MoNi5 [Cmmm], at 2 GPa by HSE06 => calculated energy band gap 0.00 eV
YSc<sub>3</sub>In<sub>2</sub>N<sub>6</sub> [P3m1], (10-10) biaxial strain, ε = +3% by r²SCAN+D3(BJ)-ATM+SOC => calculated energy band gap 0.76 eV
Zr3S4Se2 [P31m] by HSE06+D3 => calculated energy band gap 1.52 eV
ε-NiIn [P6/mmm] by PBEsol+DMFT => calculated energy band gap 0.00 eV
Ba<sub>3</sub>SrTaNbO<sub>9</sub> [P3m1] by HSE06 => calculated energy band gap 4.75 eV
Ag<sub>3</sub>Ga [Pm-3m], (111) biaxial strain, ε = +1.6% by HSE06 => calculated energy band gap 0.00 eV
Ca<sub>3</sub>SeSi<sub>3</sub> [Cmmm] by HSE06 => calculated energy band gap 0.00 eV
Zn<sub>2</sub>In<sub>3</sub>AlO<sub>8</sub> [R-3m] by PBE0 => calculated energy band gap 4.04 eV
KNa<sub>2</sub>TlBrCl<sub>3</sub> [Pm], (001) biaxial strain, ε = -3% by HSE06 => calculated energy band gap 4.32 eV
Sr<sub>4</sub>AsBiO [I4mm] by DD-r²SCANH => calculated energy band gap 2.10 eV
ScPd<sub>2</sub>Ga [P6<sub>3</sub>/mmc] by HSE06 => calculated energy band gap 0.00 eV
MgSO<sub>4</sub> [I-4] by r2SCAN => calculated energy band gap 6.41 eV
Zn<sub>3</sub>STe<sub>2</sub> [Imm2] by HISS+SOC => calculated energy band gap 2.28 eV
Pb<sub>4</sub>SnSe<sub>3</sub>Te<sub>2</sub> [R3m] by GW (G0W0@r²SCAN) => calculated energy band gap 0.66 eV
Ba<sub>2</sub>Sn<sub>3</sub>O<sub>8</sub> [C2/m], (001) biaxial strain, ε = -1.5% by HSE06 => calculated energy band gap 3.96 eV
Y4CS3 [I4/mmm] by HSE06 => calculated energy band gap 0.00 eV
AlBAs<sub>2</sub> [R3m], (0001) biaxial strain, ε = -1% by TPSS => calculated energy band gap 0.47 eV
Na<sub>3</sub>In<sub>3</sub>SeS<sub>5</sub> [P31m], at p = 1 GPa by GW (G0W0@HSE06) => calculated energy band gap 3.33 eV
TiSnPtSe6 [P312], at 1.5 GPa by optB86b-vdW => calculated energy band gap 0.00 eV
Mo<sub>3</sub>GaC<sub>2</sub> [P6<sub>3</sub>/mmc], at the lattice parameters of V<sub>3</sub>GaC<sub>2</sub> by vdW-DF-cx => calculated energy band gap 0.00 eV
RbYTe2 [R3m] by HSE06 => calculated energy band gap 2.15 eV
InNbO<sub>4</sub> [Cmmm] by QSGW => calculated energy band gap 4.64 eV
Ba<sub>2</sub>CaSiO<sub>5</sub> [P-42m] by DD-PBE0 => calculated energy band gap 5.37 eV
BaCaZnMg [F-43m] by vdW-DF-cx => calculated energy band gap 0.00 eV
YZrSnC [P-3m1], at the lattice parameters of ScZrSnC by HSEsol => calculated energy band gap 0.00 eV
CsKPdCl4 [Pmmm], +3% biaxial strain in the (001) plane by r2SCAN => calculated energy band gap 1.93 eV
Nb4CN3 [Pm] by TM => calculated energy band gap 0.00 eV
Pt<sub>4</sub>S<sub>3</sub>Se<sub>5</sub> [P3m1], ε<sub>biax</sub> = +3% in the (0001) plane, all other strains zero by HSE12s => calculated energy band gap 0.28 eV
NaLi<sub>3</sub>Sn<sub>2</sub>O<sub>6</sub> [P1] by HISS => calculated energy band gap 4.92 eV
NaLiRaSnSe<sub>4</sub> [I-4] by DD-PBE0 => calculated energy band gap 3.22 eV
anti-K2NiF4-type Ca<sub>4</sub>As<sub>2</sub>O by r²SCAN0 => calculated energy band gap 2.90 eV
Mg<sub>2</sub>Pd<sub>3</sub>Sb [P-3m1], (0001) biaxial strain, ε = +1.2% by AM05+SOC => calculated energy band gap 0.00 eV